hybrid DFT (HSE06) predicts that S on O's site next to interstitial Cu in α-quartz SiO2 (P3221) (charge 0, spin 1/2, about C1 symmetry, nucleus: O with 2 Si at 1.61 to 1.63 Å, 3.4 Å from the atom with the most spin) (remark: this charge is never the stable one) has an integrated p spin density inside the atomic PAW sphere of 0.011 electrons.
a mean-field microkinetic model on rev-vdW-DF2 (worse than guessing on published processes) gives thermal ALD of RuSi on Ru/Si-terminated CsCl-type RuSi(110) from Ru(dmbd)(CO)3, then SiH3CH3 (doses: 10 Pa for 2 s then 100 Pa for 10 s, with 5 s purges, dmbd: 2,3-dimethylbutadiene) (remark: this model missed its lab check; growth from the precursor alone may be false; the model has no sink for the precursor's carbon, so any that stays limits growth; no growth of RuSi, with solid C favoured; that may be false, as this functional puts deposition too far uphill) a net growth per cycle of ruthenium at a deposition temperature of 200 °C of 0.00 atoms/nm² and a net growth per cycle of silicon at a deposition temperature of 200 °C of 0.0097 atoms/nm².
rev-vdW-DF2 predicts that HI adsorbed on Ru(0001) with a precoverage of 9.8 CO nm⁻² (A = 1.02 nm²) has a shortest adsorbate-to-substrate I–Ru bond distance of 2.75 angstrom and a r(I–H) within the adsorbate of 1.68 angstrom.
r²SCAN-D4/SMD//B3LYP-D4 predicts that the aqueous-phase H2O2 oxidation of the Si(OH)3-SiH2OH cluster model of Si at its Si-Si bond (stepwise oxidative pathway, 1 M etchant, 3 added explicit waters) (remark: this method missed its lab check) has a complexation free energy at 25 °C (reactant complex minus separated reactants) of 3.9 kJ/mol, a free energy of activation from the separated reactants to the first transition state at 25 °C (Si–O bond formation with 2 hydrogen transfers) of 57.9 kJ/mol, a ΔG of the first intermediate (adduct) vs. separated reactants at 25 °C of 49.3 kJ/mol, a Gibbs free energy change from the separated reactants to the second intermediate, an adduct, at 25 °C of 41.9 kJ/mol, a Gibbs energy of the third transition state relative to the separated reactants (Si-O forms, Si-Si breaks, O-O breaks and 2 H transfers, 25 °C) of 43.8 kJ/mol and a ΔG of the product complex vs. separated reactants (25 °C) of -572.3 kJ/mol.